First-principles data

| Crystal | Symmetry | Theory | Remark | N(E) within ~0.2 eV of E_F [states/eV per atom] |
|---|---|---|---|---|
| GaAsS2Se2 | Pm | r2SCAN+rVV10 | - | 0.430 |
| MnTe | P6₃/mmc | LDA | doubtful | 0.244 |